Calculated properties

[LDA] Ta2CS2 (space group R-3m): theoretical density = 9.62 g/cm3, energy above the lowest-energy combination of other phases = 21 meV/atom, DOS at the Fermi level = 0.26 per eV per atom
[r2SCAN] ZrLi2N2 (space group P-3m1): theoretical density = 4.37 g/cm3, energy above the lowest-energy combination of other phases = -114 meV/atom, cohesive energy E_c = 5.00 eV per atom
[r2SCAN] Pt2ThB2C (space group I4/mmm): theoretical density = 13.63 g/cm3, energy above the lowest-energy combination of other phases = 33 meV/atom, cohesive energy E_c = 6.93 eV per atom, DOS at the Fermi level = 0.43 per eV per atom
[r²SCAN+rVV10] Sn2Ag3Ge3P6 (space group I-43m): theoretical density = 5.55 g/cm3, energy above the lowest-energy combination of other phases = -19 meV/atom, cohesive energy E_c = 3.64 eV per atom